First-principles data

| formula | symmetry | case | method | calculated band gap E_g [eV] |
|---|---|---|---|---|
| Li3YSc2S3Te3 | P31m | +0.8% biaxial strain in the (10-10) plane | GLLB-SC | 2.33 |